Calculated properties

Within r2SCAN shifted to the HSE06 gap, CrMnN4Sr2 in #59 is found to have a refractive index n along [100] at λ = 589 nm of 3.58, a n_b(589 nm) of 4.02 and a refractive index along the c axis at 589 nm of 3.16.
C14H15N3O5S2 in #1 was studied in r2SCAN+rVV10 shifted to the HSE06 gap, where its refractive index at 589 nm in a direction 26° from the b axis equals 1.65, its index of refraction at 589 nm along a principal axis tilted 37° from a equals 1.87 and its refractive index (589 nm, 34° from c) equals 1.94.